First-principles data

rutile SnO2 [P42/mnm, #136], substitutional N impurity at the O site (N(O)) by r2SCAN with HSE06 band edges (remark: such peaks were too low in GaN; this method missed its lab check on levels) => PL band maximum ħω_max for radiative capture of a VBM hole in charge state -1 1.70 eV
α-cristobalite SiO2(101) with single silanols (one OH per surface Si) at 4.9 per nm², reaction O-H* + Hf(NEtMe)4 → O-Hf(NEtMe)3* + HNEtMe (first ligand exchange), periodic surface cell, 1.63 nm² by ωB97M-V//r2SCAN+rVV10 (remark: not checked against measurements) => reactant adsorption energy (negative if bound) -1.16 eV, reaction energy for the lowest-energy site found, between separated reactants and separated products -2.09 eV
diamond cubic Si [Fd-3m, #227], Li at an interstitial site (Li(i)), BTE-RTA, T = 300 K, q = +1, n_def = 1e20 cm⁻³, carrier-phonon scattering not included by r2SCAN + T-matrix and Boltzmann transport (remark: this method missed its lab check on dopants that give free carriers) => phonon frequency at 50% cumulative lattice thermal conductivity 2.4 THz, mean free path below which phonons carry 50% of the heat 760 nm
trigonal Te [P3121, #152], Ta at an interstitial site (Ta(i)) by hybrid DFT (HSE06) (remark: a lower state may be missing; a further charge may be stable; this method missed its lab check) => lower limit of the stable charge states -1 e
NiAl [Pm-3m], (6 5 -1) surface, unreconstructed, vicinal to (110) by DFT-PBEsol (remark: not checked against measurements) => work function Φ 4.72 eV
the reaction HCl* → Cl* + H* on Al/Sc-terminated Al3Sc(111) precovered with 8.6 Cl per nm², 1.16 nm² cell by optB88-vdW//rev-vdW-DF2 (remark: the same calculation in rev-vdW-DF2 missed its lab check on clean surfaces' barriers) => activation energy from the adsorbed reactant 0.35 eV, reverse Ea relative to isolated adsorbed products 1.75 eV, TS energy vs. gas-phase reactant 0.14 eV
an N vacancy in a stack of orthorhombic Hf0.5Zr0.5O2 between TiN(111) electrodes with 5.6 more O per nm², 3.5 Å inside the electrode from interface 1, at a site bonded to 6 Ti, 6.3×10¹³ per cm² by hybrid DFT (HSE06) (remark: one site in one model; run without spin; not checked against measurements) => formation energy at the metal gate Fermi level, chemical potential from N2 molecules 2.66 eV
calcium and tantalum co-doped zinc blende GaN, 4.17 at.% Ca and 2.08 at.% Ta on the cation sublattice, no applied stress, one SQS realization with cell contents Ga45Ca2TaN48 by r2SCAN+rVV10 => N effective coordination number 3.9, mean bond distance of N to its bonded neighbours 1.952 Å
C [Fd-3m], Os on C's site, net spin 1 μB at charge +1 and 0 μB at charge 0 by HISS (remark: such values missed their lab check) => full width at half maximum of the emission band at 0 K for electron capture at charge +1 0.16 eV, free-to-bound emission linewidth at 0 K (hole capture in charge state 0) 0.15 eV
beta-Si3N4, C at an interstitial site (C(i)), N↑ − N↓ equivalent to 2 μB at q = 0 and 1 μB at q = -1 by hybrid DFT (HSE06) (remark: from an extrapolated curve; such barriers missed their lab check, and real ones can be far lower) => classical barrier for hole capture at charge state -1 (configuration-coordinate diagram) 0.33 eV
aqueous cleavage of the Si-N bond of SiCl(OH)2-NHSiH3 (a cluster model of nitride with leftover Cl) by water (helped by H3PO4), explicit solvation by 3 further H2O, 1 mol dm⁻³ etchant, by an associative mechanism by r2SCAN-D4/SMD//B3LYP-D4 (remark: this method missed its lab check) => Gibbs free energy of the reactant complex relative to the separated reactants at 25 °C 7.8 kJ mol⁻¹, Gibbs energy of activation Δ‡G for TS1 measured from the isolated reactants (formation of the Si-O bond, 25 °C) 42.0 kJ mol⁻¹, ΔG(INT1, adduct) at 25 °C relative to separated reactants 29.8 kJ mol⁻¹, TS2 free energy vs. free reactants (2 H transfers, 25 °C) 36.1 kJ mol⁻¹, relative free energy at 25 °C of the adduct formed as the second intermediate, with the sum of the isolated reactants set to zero -6.1 kJ mol⁻¹, relative Gibbs energy of TS3 (Si-N scission, 25 °C, separated reactants = 0) 10.8 kJ mol⁻¹
c-BN, substitutional F impurity at the N site (F(N)), each chemical potential set to the energy per atom of the pure element by hybrid DFT (HSE06) (remark: not checked against measurements) => E_form (EF at midgap) 3.87 eV, thermodynamically stable charge state at EF = E_VBM + Eg/2 2 e, formation energy in the +2 charge state with the Fermi level at the valence band maximum -1.92 eV, formation energy in the +1 charge state with the Fermi level at the valence band maximum 1.94 eV, formation energy in the 0 charge state with the Fermi level at the valence band maximum 6.70 eV
a free-standing (101) film of 8 cation layers cut from polar orthorhombic (Pca21) HfO2, polar axis c, at +3% biaxial strain, bare by r2SCAN+rVV10 (remark: not checked against measurements; it may have no barrier to the lower form; only metastable) => separation of cation layers 1 and 2 (layer 1 at the face with positive polarization charge) 1.231 Å, separation of cation layers 2 and 3 (layer 1 at the face with positive polarization charge) 2.066 Å, separation of cation layers 3 and 4 (layer 1 at the face with positive polarization charge) 1.625 Å, separation of cation layers 4 and 5 (layer 1 at the face with positive polarization charge) 1.794 Å, separation of cation layers 5 and 6 (layer 1 at the face with positive polarization charge) 1.791 Å, separation of cation layers 6 and 7 (layer 1 at the face with positive polarization charge) 1.740 Å
CH(ads) → C(ads) + H(ads) on Ru(10-11) by harmonic transition-state theory on rev-vdW-DF2 (remark: this method missed its lab check on barriers) => decadic logarithm of the forward rate coefficient in s⁻¹ at 200 °C 5.1, decadic logarithm of the forward rate coefficient in s⁻¹ at 300 °C 6.6, decadic logarithm of the forward rate coefficient in s⁻¹ at 400 °C 7.6, log10 of the reverse rate coefficient in s⁻¹ per surface site at 300 °C, for unit coverages of the reacting species 4.7
B4 ZnO, K on Zn's site, net spin 1 μB at charge 0 and 0 μB at charge -1 by HSE06 + one-dimensional multiphonon theory (remark: such values missed their lab check badly, and real capture can be far faster) => σn (direct multiphonon, 300 K, q = 0) 1.9e-20 cm², σn (direct multiphonon, 150 K, q = 0) 4.1e-22 cm², σn (direct multiphonon, 450 K, q = 0) 2.1e-19 cm², Cn (300 K, direct multiphonon capture, defect charge q = 0 before capture) 4.4e-13 cm³/s, thermal activation energy of σn near 300 K, electron capture at q = 0 0.16 eV
gallium zinc oxide (amorphous, 1 Ga per 2 Zn), O atom (bonded to 3 Ga; 2.71 Å from the defect) at an O vacancy holding one H (charge -1; as H on metal; the missing O was bonded to 2 Ga and 1 Zn; nearest metals Zn at 1.6 Å, Ga at 1.8 Å, Zn at 3.0 Å, Ga at 3.2 Å and Zn at 3.3 Å) by HSE06 on r2SCAN geometries (remark: such values missed their lab check; a learned potential made the glass; metals trap two of the electrons, and in HSE06 such forms are almost never as stable as charge +1) => ¹⁷O quadrupolar coupling constant C_Q 5.21 MHz
Al_Ir in a-Ir45Ta55, averaged over the different sites by PBEsol on r2SCAN geometries (remark: the same calculation in r2SCAN missed its lab check; a learned potential made the glass; only 2 sites gave a value; sites were chosen for an easy hop of the host's atom) => Ea(vacancy hop) − Ea(Ir self-hop), from barrier difference minus vacancy binding 0.08 eV
Si–Sc pair (neutral atoms, isolated), lowest state found, E(AB) − E(A) − E(B) by scalar-relativistic CCSD(T) (remark: not checked against measurements) => interatomic potential energy U(r) at r = 1.6 Å 5.051 eV, interatomic potential energy U(r) at r = 1.8 Å 1.312 eV, interatomic potential energy U(r) at r = 2 Å -0.399 eV, interatomic potential energy U(r) at r = 2.2 Å -1.289 eV
the reaction AlHF* → AlH* + F* on W(110) by harmonic transition-state theory on rev-vdW-DF2 (remark: this method missed its lab check on barriers) => decadic logarithm of the forward rate coefficient in s⁻¹ at 200 °C 0.0, decadic logarithm of the forward rate coefficient in s⁻¹ at 300 °C 2.2, decadic logarithm of the forward rate coefficient in s⁻¹ at 400 °C 3.6, log10 of the reverse rate coefficient in s⁻¹ per surface site at 300 °C, for unit coverages of the reacting species 10.6
a shorted capacitor of polar (Pca21) Hf0.5Zr0.5O2 (001) between Co-ended CoSi2(001) electrodes, 8 cation planes thick, ordered alloy, fluorite-type CoSi2 strained to fit the film, abrupt single-domain model, polarization counted from cubic fluorite, polarized from bottom to top, with one O vacancy in the outermost layer at the bottom interface, one per 53 Å², neutral cell, planes counted from the interface that the polarization points away from by r2SCAN+rVV10 (remark: not checked against measurements; the electrode is strained by up to 5.1%) => change in band position relative to the Fermi level in cation plane 1 on introducing the defect -0.16 eV, change in band position relative to the Fermi level in cation plane 2 on introducing the defect -0.13 eV, change in band position relative to the Fermi level in cation plane 3 on introducing the defect -0.13 eV, change in band position relative to the Fermi level in cation plane 4 on introducing the defect -0.09 eV, change in band position relative to the Fermi level in cation plane 5 on introducing the defect -0.07 eV, change in band position relative to the Fermi level in cation plane 6 on introducing the defect -0.04 eV
GeHBr3⁻(g) → GeHBr2(g) + Br⁻(g) by ωB97M-V//ωB97X-D3(BJ) (remark: not checked against measurements) => fragmentation energy at 0 K 1.69 eV
Co [P63/mmc, #194], free-standing [2-1-10] NW (diameter 0.98 nm), 18-atom repeat unit, axial transport at 300 K, atomic-sphere projection by DFT-PBEsol (remark: a lower magnetic state may have been missed) => relative contribution of under-coordinated atoms to the ballistic conductance 70.0 %
Ni1 Si2 [Fm-3m, #225], Si self-interstitial (Si(i)), with one nickel atom dislodged from its original site by LAK + defect scattering theory (remark: not checked against measurements; the real crystal may never be dilute in its defects; less reliable, as a host atom has left its site; another form may be the real one) => dilute-limit defect resistivity per at.% 27.7 μΩ cm per at.%
BOCl⁻(g) → BCl(g) + O⁻(g) by ωB97M-V//ωB97X-D3(BJ) (remark: not checked against measurements) => fragmentation energy at 0 K 6.83 eV